Simulation summary

crystal; case; theory; remark; intrinsic-atomic-orbital (IAO) charge of O (ground state) [e]
SiO2 on Si(110); "O atom (bonded to 2 Si at 1.60 to 1.65 Å with an angle of 159°; 2.9 Å from the defect's centre; 0.4 Å into the amorphous SiO2 from the interface) at interstitial H (charge -1; 1.1 Å into the amorphous SiO2 from the interface) in a stack"; HSE06 hybrid DFT; one small model of the interface; -0.92
nitrided SiO2 on 4H-SiC(11-20); "O atom (bonded to 2 Si at 1.59 to 1.74 Å with an angle of 128°; 2.2 Å from the defect's centre; 4.0 Å into the amorphous SiO2 from the interface) at interstitial H (charge -1; 3.5 Å into the amorphous SiO2 from the interface) in a stack"; HSE06 hybrid DFT; one small model of the interface; -0.92
amorphous HfO2 on an amorphous InGaZnO4 substrate; "O atom (bonded to 1 In at 2.07 Å, 1 Hf at 2.07 Å and 2 Zn at 2.18 to 2.25 Å; bonded to the added Hf; 2.5 Å into the amorphous InGaZnO4 from the interface) at Hf on Ga's site with added H (charge +2; 2.3 Å into the amorphous InGaZnO4 from the interface) in a stack"; HSE06 hybrid DFT; "one small model of the interface; includes a wider rearrangement of the stack"; -0.98
amorphous Al2O3 on amorphous SiO2; "O atom (bonded to 2 Si at 1.60 to 1.64 Å with an angle of 123°; 2.7 Å from the defect's centre; 2.3 Å into the amorphous SiO2 from the interface) at interstitial H (charge -1; 4.5 Å into the amorphous SiO2 from the interface) in a stack"; HSE06 hybrid DFT; one small model of the interface; -0.92